Computed values

| crystal | system | functional | remark | infrared intensity (per cell, field normal to the surface) [km/mol] |
|---|---|---|---|---|
| OH-terminated α-cristobalite SiO<sub>2</sub>(101) with 4.9 single Si-OH groups per nm² | band of the Si-O stretch of OH bonded to Si (mixed with the bend of OH bonded to Si; motion of the slab's own bonds; the 2nd highest in wavenumber of 3 such; 3 modes per cell) at the reacting site after the step O-H* + SiPh(OMe)3 → O-SiPh(OMe)2* + MeOH, 1.6 nm² supercell | r²SCAN+rVV10 | not checked against measurements; the product may have lower forms | 130 |